Calculated properties

DFT (r2SCAN) run on SrAgSn₃ [Cmcm, orthorhombic] finished: mean imaginary part of the interband dielectric function from 800 to 2500 nm = 19
DFT (r2SCAN) run on SrPt₂In₃ [Cmcm, orthorhombic] finished: mean imaginary part of the interband dielectric function from 800 to 2500 nm = 28
DFT (r2SCAN) run on TiNbSi2Sb2 [P4mm] finished: mean imaginary part of the interband dielectric function from 800 to 2500 nm = 17
DFT (r2SCAN) run on ThNbC₂ [Pnma, orthorhombic] finished: mean imaginary part of the interband dielectric function from 800 to 2500 nm = 24
DFT (r2SCAN) run on CaPtAu3 [Cmcm] finished: mean imaginary part of the interband dielectric function from 800 to 2500 nm = 26
DFT (r2SCAN) run on Y₂PdSn₄ [Amm2, orthorhombic] finished: mean imaginary part of the interband dielectric function from 800 to 2500 nm = 30
DFT (r2SCAN) run on ZrIrPdCu [Pmmm] finished: mean imaginary part of the interband dielectric function from 800 to 2500 nm = 19
DFT (r2SCAN) run on Ti₂RuGe₂ [P4/mbm, tetragonal] finished: mean imaginary part of the interband dielectric function from 800 to 2500 nm = 36
DFT (r2SCAN) run on TiGa₂Al [I4/mmm, tetragonal] finished: mean imaginary part of the interband dielectric function from 800 to 2500 nm = 17
DFT (r2SCAN) run on Sr₂Rh₂Ga [C2/c, monoclinic] finished: mean imaginary part of the interband dielectric function from 800 to 2500 nm = 26
DFT (r2SCAN) run on SmScSi [I4/mmm, tetragonal] finished: mean imaginary part of the interband dielectric function from 800 to 2500 nm = 18
DFT (r2SCAN) run on Ca₆IrAu [P3̄1c, trigonal] finished: mean imaginary part of the interband dielectric function from 800 to 2500 nm = 34